Relaxed structures from a DFT study of Al(CH3)2 adsorbed on Al-terminated Al3Ta(110) precovered with 8.6 CH3O per nm²

They can include metastable forms and reference structures, such as a clean host or a free molecule. Learned potentials proposed many of the starting structures, and made any amorphous part.

A slab (Al67C14H42O12Ta18), relaxed in rev-vdW-DF2 with the first 48 atoms held:
153
Lattice="10.8783 0 0 -2.7196 12.8247 0 0 0 27.5" pbc="T T F"
Al 1.36 2.138 6
Al 4.079 2.138 6
Al 6.799 2.138 6
Al 9.518 2.138 6
Al -1.36 6.412 6
Al 1.36 6.412 6
Al 4.079 6.412 6
Al 6.799 6.412 6
Al -1.36 10.687 6
Al 1.36 10.687 6
Al 4.079 10.687 6
Al 6.799 10.687 6
Al 0 0 7.36
Ta 2.72 0 7.36
Al 5.439 0 7.36
Ta 8.159 0 7.36
Ta 0 4.275 7.36
Al 2.72 4.275 7.36
Ta 5.439 4.275 7.36
Al 8.159 4.275 7.36
Al 0 8.55 7.36
Ta 2.72 8.55 7.36
Al 5.439 8.55 7.36
Ta 8.159 8.55 7.36
Al 1.36 2.138 8.72
Al 4.079 2.138 8.72
Al 6.799 2.138 8.72
Al 9.518 2.138 8.72
Al -1.36 6.412 8.72
Al 1.36 6.412 8.72
Al 4.079 6.412 8.72
Al 6.799 6.412 8.72
Al -1.36 10.687 8.72
Al 1.36 10.687 8.72
Al 4.079 10.687 8.72
Al 6.799 10.687 8.72
Ta 0 0 10.079
Al 2.72 0 10.079
Ta 5.439 0 10.079
Al 8.159 0 10.079
Al 0 4.275 10.079
Ta 2.72 4.275 10.079
Al 5.439 4.275 10.079
Ta 8.159 4.275 10.079
Ta 0 8.55 10.079
Al 2.72 8.55 10.079
Ta 5.439 8.55 10.079
Al 8.159 8.55 10.079
Al 6.801 2.148 11.398
Al 1.362 2.157 11.409
Al 4.094 2.159 11.427
Al 6.797 6.403 11.434
Al -1.352 10.7 11.377
Al 1.37 10.699 11.443
Al 4.069 10.69 11.424
Al 9.533 2.137 11.467
Al 1.354 6.389 11.548
Al 6.794 10.708 11.457
Al 4.09 6.426 11.555
Al 9.512 6.377 11.556
Ta 2.727 0.045 12.669
Ta 8.139 0.023 12.745
Ta 5.471 4.256 12.718
Ta -0.002 4.221 12.751
Ta 2.723 8.544 12.827
Al 0.015 8.629 12.769
Ta 8.171 8.582 12.752
Al 5.407 0.025 12.853
Al 2.724 4.336 12.92
Al 0.017 0.017 13.001
Al 8.162 4.21 12.992
Al 5.469 8.656 12.969
Al -1.385 10.687 13.991
Al 1.335 2.126 14.074
Al 6.78 2.106 14.053
Al 6.906 6.47 14.101
Al 4.104 10.801 14.09
Al 4.047 2.125 14.231
Al 1.391 10.727 14.212
Al 6.802 10.874 14.241
Al 9.492 1.958 14.298
O -0.089 5.711 14.625
Al 1.329 7.089 14.707
Al -1.445 7.263 14.709
O 5.273 5.895 14.892
Al 4.01 7.397 15.079
O -0.087 10.617 15.402
O 2.797 11.13 15.448
O 5.505 1.972 15.461
O 2.62 2.137 15.514
H 9.656 4.412 15.747
O 8.082 6.444 15.684
C -0.273 4.947 15.843
H 0.542 4.223 15.933
O -0.08 7.733 15.919
H 6.237 4.423 16.014
O 2.547 6.448 15.961
H 4.466 4.395 16.063
C 5.339 5.052 16.068
H 0.146 12.583 16.114
O 7.036 11.263 16.15
O 9.292 1.469 16.265
C -0.269 11.613 16.427
H 6.439 0.451 16.52
H 2.564 3.983 16.474
O 4.827 8.078 16.508
C 5.618 1.169 16.643
H 8.143 3.177 16.595
H 6.702 9.266 16.635
H 8.417 9.753 16.561
H -1.34 11.752 16.607
C 2.546 2.912 16.716
H -0.304 5.612 16.719
H 2.695 9.499 16.741
C 2.967 10.568 16.749
H 4.686 0.615 16.822
C 7.412 10.07 16.878
H 5.355 5.673 16.973
C 8.817 2.502 17.15
C 7.931 6.383 17.111
H 4.019 10.649 17.052
C -0.044 8.364 17.19
H 1.614 2.676 17.253
H -0.919 9.01 17.335
H 0.853 8.989 17.284
Al 6.882 12.75 17.267
H 3.397 2.671 17.372
H 7.792 5.343 17.445
C 2.403 6.238 17.379
H 7.063 6.983 17.418
H 0.202 11.273 17.362
H 5.824 1.823 17.509
H 2.343 11.109 17.477
H 9.656 3.087 17.563
H 1.52 5.623 17.585
H 8.829 6.784 17.6
H 1.231 0.684 17.812
H 3.287 5.717 17.768
H 2.3 7.194 17.907
C 4.773 8.153 17.901
H 8.252 2.063 17.986
H -0.03 7.605 17.995
H 7.418 10.267 17.962
C 0.352 0.3 18.346
H 3.829 8.589 18.28
H 5.584 8.796 18.289
H 4.397 12.563 18.337
H 4.887 7.165 18.394
C 5.445 12.375 18.601
H 5.497 11.318 18.917
H -2.034 12.255 18.938
H 0.064 1.071 19.086
H 8.375 0.14 19.511

A slab (Al67C14H42O12Ta18), relaxed in rev-vdW-DF2 with the first 48 atoms held:
153
Lattice="10.8783 0 0 -2.7196 12.8247 0 0 0 27.5" pbc="T T F"
Al 1.36 2.138 6
Al 4.079 2.138 6
Al 6.799 2.138 6
Al 9.518 2.138 6
Al -1.36 6.412 6
Al 1.36 6.412 6
Al 4.079 6.412 6
Al 6.799 6.412 6
Al -1.36 10.687 6
Al 1.36 10.687 6
Al 4.079 10.687 6
Al 6.799 10.687 6
Al 0 0 7.36
Ta 2.72 0 7.36
Al 5.439 0 7.36
Ta 8.159 0 7.36
Ta 0 4.275 7.36
Al 2.72 4.275 7.36
Ta 5.439 4.275 7.36
Al 8.159 4.275 7.36
Al 0 8.55 7.36
Ta 2.72 8.55 7.36
Al 5.439 8.55 7.36
Ta 8.159 8.55 7.36
Al 1.36 2.138 8.72
Al 4.079 2.138 8.72
Al 6.799 2.138 8.72
Al 9.518 2.138 8.72
Al -1.36 6.412 8.72
Al 1.36 6.412 8.72
Al 4.079 6.412 8.72
Al 6.799 6.412 8.72
Al -1.36 10.687 8.72
Al 1.36 10.687 8.72
Al 4.079 10.687 8.72
Al 6.799 10.687 8.72
Ta 0 0 10.079
Al 2.72 0 10.079
Ta 5.439 0 10.079
Al 8.159 0 10.079
Al 0 4.275 10.079
Ta 2.72 4.275 10.079
Al 5.439 4.275 10.079
Ta 8.159 4.275 10.079
Ta 0 8.55 10.079
Al 2.72 8.55 10.079
Ta 5.439 8.55 10.079
Al 8.159 8.55 10.079
Al 6.801 2.149 11.398
Al 1.362 2.157 11.408
Al 4.094 2.159 11.427
Al 6.797 6.403 11.434
Al -1.351 10.7 11.378
Al 1.37 10.699 11.443
Al 4.069 10.689 11.423
Al 9.533 2.138 11.466
Al 1.354 6.389 11.547
Al 6.794 10.708 11.457
Al 4.09 6.426 11.554
Al 9.512 6.378 11.556
Ta 2.727 0.044 12.669
Ta 8.139 0.023 12.744
Ta 5.47 4.257 12.719
Ta -0.002 4.221 12.751
Ta 2.724 8.543 12.828
Al 0.015 8.631 12.77
Ta 8.171 8.583 12.752
Al 5.407 0.024 12.853
Al 2.723 4.337 12.919
Al 0.018 0.018 13
Al 8.161 4.21 12.991
Al 5.469 8.656 12.972
Al -1.383 10.689 13.992
Al 1.334 2.127 14.073
Al 6.779 2.104 14.053
Al 6.906 6.47 14.1
Al 4.106 10.802 14.088
Al 4.046 2.125 14.229
Al 1.393 10.727 14.215
Al 6.804 10.875 14.239
Al 9.492 1.959 14.296
O -0.092 5.71 14.626
Al 1.327 7.086 14.706
Al -1.445 7.264 14.709
O 5.273 5.886 14.888
Al 4.01 7.388 15.079
O -0.084 10.615 15.403
O 5.502 1.968 15.46
O 2.619 2.136 15.513
O 2.803 11.124 15.451
H 9.649 4.412 15.745
O 8.08 6.445 15.683
C -0.28 4.946 15.843
H 0.534 4.221 15.934
O -0.08 7.731 15.921
H 6.243 4.418 16.012
O 2.544 6.441 15.959
H 4.471 4.384 16.06
C 5.342 5.044 16.065
O 7.045 11.266 16.147
H 0.054 12.596 16.097
O 9.291 1.472 16.261
C -0.263 11.598 16.44
H 6.432 0.445 16.52
H 2.563 3.986 16.465
O 4.828 8.057 16.514
H 8.386 9.718 16.547
C 5.604 1.157 16.637
H 8.131 3.174 16.582
H 6.661 9.281 16.645
C 2.545 2.917 16.712
H -0.311 5.611 16.719
H 2.703 9.493 16.744
C 2.991 10.557 16.747
H -1.325 11.653 16.701
H 4.673 0.595 16.798
C 7.395 10.066 16.877
H 5.356 5.666 16.969
H 4.051 10.622 17.029
C 8.803 2.501 17.143
C 7.929 6.386 17.111
C -0.043 8.367 17.189
H 1.614 2.682 17.251
H -0.914 9.019 17.33
H 0.858 8.987 17.282
H 0.303 11.301 17.336
Al 6.888 12.753 17.263
H 3.397 2.677 17.368
H 7.795 5.345 17.445
C 2.398 6.231 17.376
H 7.059 6.981 17.416
H 5.794 1.806 17.51
H 2.392 11.107 17.49
H 9.635 3.09 17.565
H 1.513 5.619 17.582
H 8.825 6.791 17.599
H 1.241 0.679 17.798
H 3.28 5.708 17.766
H 2.296 7.188 17.904
C 4.771 8.132 17.907
H 8.23 2.058 17.973
H -0.035 7.611 17.996
H 7.421 10.268 17.96
C 0.358 0.312 18.338
H 3.83 8.576 18.284
H 5.588 8.766 18.299
H 4.404 12.56 18.33
H 4.875 7.142 18.399
C 5.452 12.377 18.597
H 5.507 11.322 18.918
H -2.036 12.277 18.95
H 0.075 1.1 19.061
H 8.378 0.147 19.505

A slab (Al67C14H42O12Ta18), relaxed in rev-vdW-DF2 with the first 48 atoms held:
153
Lattice="10.8783 0 0 -2.7196 12.8247 0 0 0 27.5" pbc="T T F"
Al 1.36 2.138 6
Al 4.079 2.138 6
Al 6.799 2.138 6
Al 9.518 2.138 6
Al -1.36 6.412 6
Al 1.36 6.412 6
Al 4.079 6.412 6
Al 6.799 6.412 6
Al -1.36 10.687 6
Al 1.36 10.687 6
Al 4.079 10.687 6
Al 6.799 10.687 6
Al 0 0 7.36
Ta 2.72 0 7.36
Al 5.439 0 7.36
Ta 8.159 0 7.36
Ta 0 4.275 7.36
Al 2.72 4.275 7.36
Ta 5.439 4.275 7.36
Al 8.159 4.275 7.36
Al 0 8.55 7.36
Ta 2.72 8.55 7.36
Al 5.439 8.55 7.36
Ta 8.159 8.55 7.36
Al 1.36 2.138 8.72
Al 4.079 2.138 8.72
Al 6.799 2.138 8.72
Al 9.518 2.138 8.72
Al -1.36 6.412 8.72
Al 1.36 6.412 8.72
Al 4.079 6.412 8.72
Al 6.799 6.412 8.72
Al -1.36 10.687 8.72
Al 1.36 10.687 8.72
Al 4.079 10.687 8.72
Al 6.799 10.687 8.72
Ta 0 0 10.079
Al 2.72 0 10.079
Ta 5.439 0 10.079
Al 8.159 0 10.079
Al 0 4.275 10.079
Ta 2.72 4.275 10.079
Al 5.439 4.275 10.079
Ta 8.159 4.275 10.079
Ta 0 8.55 10.079
Al 2.72 8.55 10.079
Ta 5.439 8.55 10.079
Al 8.159 8.55 10.079
Al 1.351 2.128 11.394
Al 9.52 2.132 11.436
Al 4.083 2.155 11.395
Al -1.359 10.7 11.44
Al 1.371 10.7 11.442
Al 4.084 10.698 11.437
Al 6.796 10.699 11.442
Al 6.797 2.154 11.47
Al 1.364 6.384 11.542
Al 4.081 6.41 11.493
Al 6.792 6.412 11.504
Al 9.507 6.393 11.539
Ta 2.736 0.021 12.699
Ta 8.166 0.035 12.677
Ta 0 4.214 12.702
Ta 2.695 8.549 12.736
Ta 8.17 8.565 12.731
Al -0.006 8.64 12.776
Al 10.872 0.003 12.879
Ta 5.425 4.265 12.906
Al 8.166 4.251 12.944
Al 5.438 8.564 12.904
Al 2.752 12.812 12.877
Al 2.708 4.285 12.959
Al 4.079 2.019 14.012
Al 1.408 2.115 14.05
Al 9.591 2.105 14.242
Al -1.373 10.723 14.215
Al 1.351 10.703 14.211
Al 4.056 10.679 14.161
Al 6.824 10.693 14.167
Al 6.842 2.054 14.267
Al 6.83 6.391 14.312
Al 3.973 6.469 14.29
O -0.053 5.756 14.571
Al 1.343 7.207 14.7
Al -1.423 7.256 14.693
O 0.205 1.901 15.484
O 5.4 6.777 15.51
O 5.439 10.744 15.469
O 2.729 10.989 15.518
O 8.134 11.03 15.535
O 8.254 2.208 15.553
O -0.017 10.608 15.557
O 5.434 1.928 15.653
O 8.18 6.438 15.735
Al 5.009 3.903 15.811
H 0.604 4.213 15.812
H 9.716 4.479 15.766
C -0.181 4.971 15.787
O 2.629 6.486 15.774
O -0.032 7.771 15.925
H 0.474 12.592 16.005
H 2.354 4.074 16.058
H 4.665 12.586 16.076
H 4.565 8.542 16.195
H 2.882 2.414 16.298
H 6.327 8.437 16.342
H 6.412 12.387 16.302
H 5.268 0.013 16.449
C 5.395 7.873 16.435
H 2.569 9.124 16.416
H 8.282 9.161 16.435
C 5.445 11.873 16.361
C 3.144 3.466 16.509
C -0.041 11.73 16.456
H -1.074 12.032 16.641
H -0.106 5.616 16.674
C 2.768 10.175 16.688
C 8.09 10.215 16.704
C 5.297 1.048 16.801
C 0.422 1.442 16.819
H 10.701 0.541 17.027
H 1.481 1.203 16.963
C 8.352 2.39 16.965
H 9.082 3.177 17.208
C 2.719 6.379 17.202
C 8.098 6.44 17.166
H 3.756 10.23 17.16
H 7.103 10.278 17.18
H 4.369 1.305 17.33
C 0.013 8.172 17.288
H 8.674 1.455 17.45
H 7.386 2.689 17.366
H -2.031 10.547 17.43
H 2.017 10.515 17.412
H 0.431 11.459 17.413
H 5.276 11.529 17.397
H 6.141 1.189 17.487
H 0.159 2.234 17.539
H 3.615 5.814 17.471
H 7.064 6.296 17.473
H 5.287 7.492 17.463
H 0.986 8.61 17.528
H -0.75 8.93 17.495
H 3.08 3.573 17.608
H 8.709 5.628 17.59
H 1.844 5.851 17.606
H 8.456 7.398 17.569
C 5.776 4.286 17.652
H 2.78 7.38 17.657
H 6.843 4.397 17.85
H -0.148 7.307 17.957
H 5.289 5.182 18.075
H 5.414 3.445 18.272

A slab (Al67C14H42O12Ta18), relaxed in rev-vdW-DF2 with the first 48 atoms held:
153
Lattice="10.8783 0 0 -2.7196 12.8247 0 0 0 27.5" pbc="T T F"
Al 1.36 2.138 6
Al 4.079 2.138 6
Al 6.799 2.138 6
Al 9.518 2.138 6
Al -1.36 6.412 6
Al 1.36 6.412 6
Al 4.079 6.412 6
Al 6.799 6.412 6
Al -1.36 10.687 6
Al 1.36 10.687 6
Al 4.079 10.687 6
Al 6.799 10.687 6
Al 0 0 7.36
Ta 2.72 0 7.36
Al 5.439 0 7.36
Ta 8.159 0 7.36
Ta 0 4.275 7.36
Al 2.72 4.275 7.36
Ta 5.439 4.275 7.36
Al 8.159 4.275 7.36
Al 0 8.55 7.36
Ta 2.72 8.55 7.36
Al 5.439 8.55 7.36
Ta 8.159 8.55 7.36
Al 1.36 2.138 8.72
Al 4.079 2.138 8.72
Al 6.799 2.138 8.72
Al 9.518 2.138 8.72
Al -1.36 6.412 8.72
Al 1.36 6.412 8.72
Al 4.079 6.412 8.72
Al 6.799 6.412 8.72
Al -1.36 10.687 8.72
Al 1.36 10.687 8.72
Al 4.079 10.687 8.72
Al 6.799 10.687 8.72
Ta 0 0 10.079
Al 2.72 0 10.079
Ta 5.439 0 10.079
Al 8.159 0 10.079
Al 0 4.275 10.079
Ta 2.72 4.275 10.079
Al 5.439 4.275 10.079
Ta 8.159 4.275 10.079
Ta 0 8.55 10.079
Al 2.72 8.55 10.079
Ta 5.439 8.55 10.079
Al 8.159 8.55 10.079
Al 6.801 2.148 11.398
Al 1.361 2.157 11.408
Al 4.094 2.159 11.427
Al 6.797 6.403 11.434
Al -1.352 10.7 11.378
Al 1.369 10.698 11.443
Al 4.069 10.689 11.423
Al 9.532 2.137 11.467
Al 1.353 6.389 11.548
Al 6.793 10.708 11.457
Al 4.09 6.426 11.554
Al 9.511 6.378 11.556
Ta 2.727 0.044 12.669
Ta 8.138 0.023 12.744
Ta 5.47 4.257 12.719
Ta -0.003 4.221 12.751
Ta 2.723 8.543 12.827
Al 0.014 8.631 12.77
Ta 8.17 8.582 12.753
Al 5.406 0.024 12.853
Al 2.723 4.336 12.919
Al 0.017 0.017 13
Al 8.161 4.209 12.991
Al 5.468 8.655 12.972
Al -1.385 10.688 13.992
Al 1.334 2.127 14.073
Al 6.778 2.104 14.053
Al 6.904 6.469 14.1
Al 4.104 10.8 14.088
Al 4.045 2.125 14.229
Al 1.39 10.728 14.214
Al 6.802 10.874 14.24
Al 9.491 1.958 14.298
O -0.094 5.709 14.625
Al 1.326 7.085 14.705
Al -1.448 7.263 14.709
O 5.27 5.884 14.887
Al 4.008 7.387 15.078
O -0.087 10.616 15.403
O 5.502 1.967 15.459
O 2.617 2.135 15.513
O 2.8 11.122 15.45
H 9.65 4.409 15.744
O 8.078 6.443 15.682
C -0.28 4.945 15.843
H 0.536 4.222 15.934
O -0.082 7.731 15.919
H 6.237 4.415 16.012
O 2.542 6.438 15.957
H 4.465 4.383 16.057
C 5.337 5.041 16.064
O 7.037 11.265 16.149
H 0.052 12.597 16.097
O 9.291 1.471 16.263
C -0.272 11.601 16.438
H 6.436 0.444 16.516
H 2.562 3.977 16.48
O 4.824 8.056 16.514
C 5.606 1.153 16.634
H 8.136 3.176 16.581
H 6.656 9.278 16.644
H 8.38 9.72 16.553
C 2.542 2.905 16.718
H -0.314 5.61 16.718
H 2.696 9.486 16.737
C 2.98 10.551 16.746
H -1.335 11.661 16.689
H 4.676 0.587 16.792
C 7.387 10.065 16.879
H 5.349 5.663 16.969
H 4.037 10.619 17.035
C 8.804 2.501 17.144
C 7.924 6.385 17.11
C -0.049 8.366 17.188
H 1.609 2.667 17.253
H -0.922 9.017 17.327
H 0.85 8.988 17.284
H 0.285 11.302 17.339
Al 6.88 12.751 17.267
H 3.392 2.659 17.374
H 7.79 5.345 17.445
C 2.395 6.231 17.375
H 7.053 6.981 17.412
H 5.793 1.8 17.51
H 2.373 11.096 17.486
H 9.637 3.087 17.569
H 1.51 5.618 17.58
H 8.819 6.791 17.599
H 1.233 0.669 17.816
H 3.277 5.71 17.767
H 2.292 7.188 17.901
C 4.766 8.132 17.907
H 8.228 2.06 17.972
H -0.042 7.61 17.996
H 7.408 10.265 17.962
C 0.347 0.3 18.349
H 3.823 8.574 18.282
H 5.58 8.769 18.299
H 4.39 12.54 18.323
H 4.871 7.143 18.399
C 5.441 12.379 18.597
H 5.512 11.329 18.936
H -2.052 12.26 18.956
H 0.063 1.083 19.077
H 8.353 0.165 19.497

A slab (Al67C14H42O12Ta18), relaxed in rev-vdW-DF2 with the first 48 atoms held:
153
Lattice="10.8783 0 0 -2.7196 12.8247 0 0 0 27.5" pbc="T T F"
Al 1.36 2.138 6
Al 4.079 2.138 6
Al 6.799 2.138 6
Al 9.518 2.138 6
Al -1.36 6.412 6
Al 1.36 6.412 6
Al 4.079 6.412 6
Al 6.799 6.412 6
Al -1.36 10.687 6
Al 1.36 10.687 6
Al 4.079 10.687 6
Al 6.799 10.687 6
Al 0 0 7.36
Ta 2.72 0 7.36
Al 5.439 0 7.36
Ta 8.159 0 7.36
Ta 0 4.275 7.36
Al 2.72 4.275 7.36
Ta 5.439 4.275 7.36
Al 8.159 4.275 7.36
Al 0 8.55 7.36
Ta 2.72 8.55 7.36
Al 5.439 8.55 7.36
Ta 8.159 8.55 7.36
Al 1.36 2.138 8.72
Al 4.079 2.138 8.72
Al 6.799 2.138 8.72
Al 9.518 2.138 8.72
Al -1.36 6.412 8.72
Al 1.36 6.412 8.72
Al 4.079 6.412 8.72
Al 6.799 6.412 8.72
Al -1.36 10.687 8.72
Al 1.36 10.687 8.72
Al 4.079 10.687 8.72
Al 6.799 10.687 8.72
Ta 0 0 10.079
Al 2.72 0 10.079
Ta 5.439 0 10.079
Al 8.159 0 10.079
Al 0 4.275 10.079
Ta 2.72 4.275 10.079
Al 5.439 4.275 10.079
Ta 8.159 4.275 10.079
Ta 0 8.55 10.079
Al 2.72 8.55 10.079
Ta 5.439 8.55 10.079
Al 8.159 8.55 10.079
Al 1.362 2.142 11.433
Al 9.502 2.149 11.441
Al 4.092 2.151 11.444
Al 1.37 6.42 11.445
Al 6.796 6.411 11.444
Al 9.515 6.396 11.426
Al 1.353 10.682 11.427
Al 6.792 2.155 11.45
Al 4.097 6.428 11.463
Al -1.373 10.653 11.523
Al 4.092 10.698 11.459
Al 6.813 10.668 11.571
Ta -0.003 4.278 12.662
Ta 8.189 8.47 12.728
Ta -0.03 12.81 12.727
Ta 8.173 0.032 12.821
Al -0.006 0.067 12.837
Ta 5.434 4.307 12.763
Al 8.161 4.304 12.844
Ta 2.727 8.537 12.753
Al 2.704 4.234 12.871
Al 0.032 8.543 12.897
Al 5.463 8.611 12.941
Al 2.704 12.799 12.983
Al 3.953 2.019 14.133
Al 6.922 2.077 14.121
Al 1.327 2.184 14.223
Al 9.537 2.307 14.208
Al 1.353 6.298 14.198
Al 9.529 6.325 14.195
Al 4.056 10.642 14.153
Al 1.307 10.708 14.162
Al 4.071 6.398 14.268
Al 6.774 6.431 14.256
O 8.489 9.745 14.587
Al -1.373 11.286 14.616
O 5.425 2.911 14.901
Al 6.423 12.193 15.203
O 2.748 2.349 15.528
O 8.107 2.67 15.478
O 2.691 5.999 15.522
O 8.161 6.108 15.532
O 0.006 6.564 15.488
O -0.026 2.207 15.597
O 5.415 6.709 15.571
H 6.696 9.62 15.635
C 7.767 9.357 15.745
O 0.09 10.815 15.726
H 7.836 8.271 15.85
O 8.215 12.046 15.839
C 5.437 3.67 16.13
H 4.552 4.311 16.139
H 6.337 4.289 16.125
H -0.79 8.38 16.095
H -0.85 4.05 16.159
H 0.912 3.989 16.18
H 0.975 8.238 16.23
H 5.652 0.844 16.302
H 4.77 8.54 16.335
C 0.007 3.409 16.399
C 0.026 7.697 16.358
C 5.297 7.629 16.663
H 8.157 9.832 16.665
Al 3.822 11.267 16.691
H 1.612 12.63 16.784
H 1.653 0.045 16.85
C 8.122 2.308 16.863
C 2.569 6.036 16.94
C 8.213 5.983 16.949
O 5.602 11.962 16.886
C 5.383 0.034 16.997
C 2.795 2.389 16.96
H 5.437 2.985 16.99
C -2.11 12.583 17.042
H 7.292 1.637 17.111
H 9.061 1.794 17.108
H 6.285 7.904 17.051
C 0.25 10.532 17.126
H 9.064 5.355 17.25
H 1.623 5.566 17.247
H 3.618 1.762 17.325
H 2.933 3.418 17.319
H 7.282 5.537 17.333
H 2.579 7.072 17.314
H 1.186 9.986 17.293
H 0.067 0.659 17.351
H 1.855 2.008 17.374
H 3.402 5.491 17.411
H 8.338 6.972 17.427
H -0.075 7.37 17.407
H -0.015 3.135 17.468
H 8.052 3.215 17.485
H 4.738 7.164 17.484
H -0.59 9.931 17.506
H 0.299 11.464 17.707
H -2.133 11.835 17.851
H 5.447 0.425 18.031
H 3.016 9.094 17.977
C 3.65 9.962 18.219
C 6.002 12.079 18.261
H 9.249 0.2 18.441
H 6.651 11.238 18.549
H 4.615 9.553 18.563
H 5.108 12.06 18.902
H 3.183 10.463 19.087

A slab (Al66C12H36O12Ta18), relaxed in rev-vdW-DF2 with the first 48 atoms held:
144
Lattice="10.8783 0 0 -2.7196 12.8247 0 0 0 27.5" pbc="T T F"
Al 1.36 2.138 6
Al 4.079 2.138 6
Al 6.799 2.138 6
Al 9.518 2.138 6
Al -1.36 6.412 6
Al 1.36 6.412 6
Al 4.079 6.412 6
Al 6.799 6.412 6
Al -1.36 10.687 6
Al 1.36 10.687 6
Al 4.079 10.687 6
Al 6.799 10.687 6
Al 0 0 7.36
Ta 2.72 0 7.36
Al 5.439 0 7.36
Ta 8.159 0 7.36
Ta 0 4.275 7.36
Al 2.72 4.275 7.36
Ta 5.439 4.275 7.36
Al 8.159 4.275 7.36
Al 0 8.55 7.36
Ta 2.72 8.55 7.36
Al 5.439 8.55 7.36
Ta 8.159 8.55 7.36
Al 1.36 2.138 8.72
Al 4.079 2.138 8.72
Al 6.799 2.138 8.72
Al 9.518 2.138 8.72
Al -1.36 6.412 8.72
Al 1.36 6.412 8.72
Al 4.079 6.412 8.72
Al 6.799 6.412 8.72
Al -1.36 10.687 8.72
Al 1.36 10.687 8.72
Al 4.079 10.687 8.72
Al 6.799 10.687 8.72
Ta 0 0 10.079
Al 2.72 0 10.079
Ta 5.439 0 10.079
Al 8.159 0 10.079
Al 0 4.275 10.079
Ta 2.72 4.275 10.079
Al 5.439 4.275 10.079
Ta 8.159 4.275 10.079
Ta 0 8.55 10.079
Al 2.72 8.55 10.079
Ta 5.439 8.55 10.079
Al 8.159 8.55 10.079
Al 6.803 2.148 11.419
Al 9.538 2.126 11.411
Al 4.092 2.154 11.439
Al 6.791 6.406 11.438
Al -1.35 10.705 11.393
Al 4.07 10.696 11.415
Al 1.355 2.136 11.454
Al 1.367 6.391 11.546
Al 9.515 6.386 11.549
Al 1.37 10.713 11.45
Al 6.79 10.702 11.462
Al 4.087 6.421 11.567
Ta 8.15 0.014 12.743
Ta 2.724 0.054 12.695
Ta 0.005 4.218 12.706
Ta 5.469 4.253 12.732
Al 0.012 8.639 12.777
Ta 2.714 8.554 12.818
Ta 8.17 8.577 12.754
Al 5.414 0.047 12.858
Al 2.716 4.288 12.944
Al 8.16 4.276 12.944
Al 5.453 8.638 12.935
Al -2.706 12.793 12.949
Al -1.389 10.671 14.034
Al 6.834 2.119 14.091
Al 9.505 2.129 14.077
Al 6.892 6.471 14.111
Al 4.09 10.815 14.083
Al 1.394 10.724 14.217
Al 1.344 2.09 14.286
Al 4.109 2.112 14.293
Al 6.779 10.753 14.291
O -0.102 5.695 14.615
Al 1.31 7.082 14.689
Al -1.459 7.231 14.712
O 5.246 5.837 14.829
Al 3.996 7.371 15.031
O -0.075 10.678 15.439
O -0.15 1.882 15.506
O 5.608 1.918 15.516
O 2.8 11.159 15.451
O 2.728 2.224 15.615
O 8.07 6.389 15.669
H 9.766 4.322 15.806
C -0.187 4.913 15.835
H 0.667 4.229 15.864
O 2.541 6.433 15.908
O -0.098 7.715 15.91
H 6.108 4.312 15.967
H 4.33 4.413 16.006
C 5.256 5.001 16.013
O 6.573 10.824 16.066
H 0.552 12.513 16.22
H 9.984 0.122 16.393
O 4.855 7.976 16.447
C -0.17 11.711 16.435
H -1.176 12.154 16.424
H 6.729 0.507 16.569
C 10.411 1.1 16.673
C 5.878 1.19 16.722
H -0.183 5.574 16.714
H 2.766 9.544 16.768
C 2.991 10.623 16.762
H 5.31 5.633 16.909
H 7.271 9.03 16.874
H 8.426 10.391 16.921
H 5.001 0.599 17.02
C 2.715 2.418 17.027
C 7.353 10.127 17.001
C 7.958 6.131 17.077
H 4.041 10.762 17.061
C -0.109 8.383 17.163
H -0.988 9.036 17.244
H 0.434 0.954 17.285
H 9.667 1.651 17.275
H 1.781 2.911 17.336
H 3.569 3.036 17.346
H 7.838 5.051 17.264
C 2.435 6.027 17.284
H 0.794 8.999 17.278
H 1.968 5.039 17.351
H 0.022 11.278 17.43
H 2.78 1.447 17.55
H 6.122 1.904 17.529
H 7.097 6.677 17.484
H 2.333 11.139 17.477
H 8.867 6.475 17.589
H 3.432 5.974 17.732
C 4.725 8.182 17.817
H 1.834 6.748 17.856
H -0.141 7.645 17.987
H 7.033 10.383 18.03
H 5.236 9.11 18.126
H 3.674 8.266 18.157
H 5.179 7.354 18.406
